Ru2Si4Zr3 (C2/m) / DFT-r2SCAN / electrons per atom (filled shells, Zr 4d): 3.1 / band centre from the Fermi level (filled shells, Zr 4d): -2.58 eV / electrons per atom (filled shells, Ru 4d): 7.5 / band centre from the Fermi level (filled shells, Ru 4d): -3.04 eV / electrons per atom (filled shells, Si 3p): 2.8 / band centre from the Fermi level (filled shells, Si 3p): -3.88 eV
Al2Fe2V3 (R-3m) / DFT-r2SCAN / electrons per atom (filled shells, V 3d): 4.0 / band centre from the Fermi level (filled shells, V 3d): -2.01 eV / electrons per atom (filled shells, Fe 3d): 6.9 / band centre from the Fermi level (filled shells, Fe 3d): -2.45 eV / electrons per atom (filled shells, Al 3p): 2.6 / band centre from the Fermi level (filled shells, Al 3p): -3.54 eV
C5H4NO3PSn (P21/c) / r2SCAN+rVV10 / electrons per atom (filled shells, O 2p): 5.0 / band centre from the valence band top (filled shells, O 2p): -3.50 eV
Ba2NpS6Tl3 (C2/m) / r2SCAN+rVV10 / electrons per atom (filled shells, Np 5f): 3.9 / band centre from the valence band top (filled shells, Np 5f): -1.09 eV / electrons per atom (filled shells, S 3p): 4.7 / band centre from the valence band top (filled shells, S 3p): -1.95 eV
sodium metaphosphate (NaPO3) (P-1) / DFT-r2SCAN / electrons per atom (filled shells, P 3p): 1.2 / band centre from the valence band top (filled shells, P 3p): -5.30 eV / electrons per atom (filled shells, O 2p): 5.1 / band centre from the valence band top (filled shells, O 2p): -2.56 eV
Ag2CdGeO4 (I-4) / DFT-r2SCAN / electrons per atom (filled shells, Ge 4p): 1.0 / band centre from the Fermi level (filled shells, Ge 4p): -4.92 eV / electrons per atom (filled shells, O 2p): 5.1 / band centre from the Fermi level (filled shells, O 2p): -3.52 eV
Ba3InIrO9Ru (P63mc) / DFT-r2SCAN / electrons per atom (filled shells, Ru 4d): 5.7 / band centre from the valence band top (filled shells, Ru 4d): -4.80 eV / electrons per atom (filled shells, Ir 5d): 6.6 / band centre from the valence band top (filled shells, Ir 5d): -3.82 eV / electrons per atom (filled shells, O 2p): 5.0 / band centre from the valence band top (filled shells, O 2p): -3.53 eV
Br2ClI3K6 (C2/m) / r2SCAN+rVV10 / electrons per atom (filled shells, K 3p): 6.0 / band centre from the valence band top (filled shells, K 3p): -12.26 eV / electrons per atom (filled shells, I 5p): 5.7 / band centre from the valence band top (filled shells, I 5p): -0.58 eV / electrons per atom (filled shells, Br 4p): 5.8 / band centre from the valence band top (filled shells, Br 4p): -1.32 eV
Ba3SmIr2O9 (P63/mmc) / DFT-r2SCAN / electrons per atom (filled shells, O 2p): 5.0 / band centre from the Fermi level (filled shells, O 2p): -3.53 eV
Ge2In3PtSr3 (P-62m) / DFT-r2SCAN / electrons per atom (filled shells, Ge 4s): 1.5 / band centre from the Fermi level (filled shells, Ge 4s): -7.92 eV / electrons per atom (filled shells, Ge 4p): 3.5 / band centre from the Fermi level (filled shells, Ge 4p): -1.63 eV
KCe(NH2)4 (C2/c) / DFT-r2SCAN / electrons per atom (filled shells, N 2p): 4.3 / band centre from the valence band top (filled shells, N 2p): -5.25 eV / electrons per atom (filled shells, H 1s): 0.4 / band centre from the valence band top (filled shells, H 1s): -8.22 eV
Ge2In3PdY3 (P-62m) / DFT-r2SCAN / electrons per atom (filled shells, In 5p): 2.2 / band centre from the Fermi level (filled shells, In 5p): -3.52 eV / electrons per atom (filled shells, Ge 4s): 1.3 / band centre from the Fermi level (filled shells, Ge 4s): -9.06 eV / electrons per atom (filled shells, Ge 4p): 3.0 / band centre from the Fermi level (filled shells, Ge 4p): -3.10 eV
Ba4O10PdTi2 (Cmce) / DFT-r2SCAN / electrons per atom (filled shells, Ba 5p): 5.9 / band centre from the valence band top (filled shells, Ba 5p): -10.90 eV / electrons per atom (filled shells, Pd 4d): 7.9 / band centre from the valence band top (filled shells, Pd 4d): -3.75 eV / electrons per atom (filled shells, Ti 3d): 2.0 / band centre from the valence band top (filled shells, Ti 3d): -3.10 eV
GaSc4Se2Te (P2/m) / DFT-r2SCAN / electrons per atom (filled shells, Sc 3d): 1.9 / band centre from the Fermi level (filled shells, Sc 3d): -2.63 eV / electrons per atom (filled shells, Ga 4s): 1.3 / band centre from the Fermi level (filled shells, Ga 4s): -6.24 eV / electrons per atom (filled shells, Ga 4p): 2.7 / band centre from the Fermi level (filled shells, Ga 4p): -1.49 eV
Mg2AlGe (P21/m) / DFT-r2SCAN / electrons per atom (filled shells, Al 3p): 2.6 / band centre from the Fermi level (filled shells, Al 3p): -3.58 eV / electrons per atom (filled shells, Ge 4s): 1.6 / band centre from the Fermi level (filled shells, Ge 4s): -8.76 eV / electrons per atom (filled shells, Ge 4p): 3.9 / band centre from the Fermi level (filled shells, Ge 4p): -3.09 eV
AgCuMgZn (F-43m) / DFT-r2SCAN / electrons per atom (filled shells, Cu 3d): 9.9 / band centre from the Fermi level (filled shells, Cu 3d): -3.10 eV / electrons per atom (filled shells, Ag 4d): 9.9 / band centre from the Fermi level (filled shells, Ag 4d): -5.60 eV / electrons per atom (filled shells, Zn 3d): 10 / band centre from the Fermi level (filled shells, Zn 3d): -7.58 eV
Ba6I5In (C2/m) / r2SCAN+rVV10 / electrons per atom (filled shells, I 5p): 5.7 / band centre from the Fermi level (filled shells, I 5p): -5.50 eV
FeO8P2Pa (P-1) / r2SCAN+U / electrons per atom (filled shells, P 3p): 1.0 / band centre from the valence band top (filled shells, P 3p): -7.70 eV / electrons per atom (filled shells, O 2p): 5.0 / band centre from the valence band top (filled shells, O 2p): -5.44 eV
Fe2NaO12P3Zn (P212121) / r2SCAN+U / electrons per atom (filled shells, O 2p): 5.1 / band centre from the valence band top (filled shells, O 2p): -2.83 eV
Ge4MnO12Y2 (Cmme) / r2SCAN+U / electrons per atom (filled shells, Ge 4p): 1.0 / band centre from the valence band top (filled shells, Ge 4p): -5.69 eV / electrons per atom (filled shells, O 2p): 5.0 / band centre from the valence band top (filled shells, O 2p): -3.95 eV
Ba2CuO6Pt (P-3m1) / r2SCAN+U / electrons per atom (filled shells, Ba 5p): 5.9 / band centre from the Fermi level (filled shells, Ba 5p): -11.26 eV / electrons per atom (filled shells, Cu 3d): 9.0 / band centre from the Fermi level (filled shells, Cu 3d): -4.86 eV / electrons per atom (filled shells, Pt 5d): 7.4 / band centre from the Fermi level (filled shells, Pt 5d): -4.42 eV
Cu2MgO8V2 (C2/m) / r2SCAN+U / electrons per atom (filled shells, Cu 3d): 9.2 / band centre from the valence band top (filled shells, Cu 3d): -3.28 eV / electrons per atom (filled shells, V 3d): 2.9 / band centre from the valence band top (filled shells, V 3d): -3.37 eV / electrons per atom (filled shells, O 2p): 4.9 / band centre from the valence band top (filled shells, O 2p): -2.68 eV
CdO9Ra3Ta2 (P-3m1) / DFT-r2SCAN / electrons per atom (filled shells, Cd 4d): 10 / band centre from the valence band top (filled shells, Cd 4d): -6.19 eV / electrons per atom (filled shells, Ta 5d): 2.4 / band centre from the valence band top (filled shells, Ta 5d): -3.04 eV / electrons per atom (filled shells, O 2p): 5.1 / band centre from the valence band top (filled shells, O 2p): -1.68 eV
Cu4Lu3Si4 (Immm) / DFT-r2SCAN / electrons per atom (filled shells, Lu 5d): 2.5 / band centre from the Fermi level (filled shells, Lu 5d): -3.11 eV / electrons per atom (filled shells, Lu 4f): 14 / band centre from the Fermi level (filled shells, Lu 4f): -4.69 eV / electrons per atom (filled shells, Cu 3d): 9.7 / band centre from the Fermi level (filled shells, Cu 3d): -3.67 eV